First-principles data

- NbRu3Si2 [P4/mmm]: r²SCAN incompressibility 269 GPa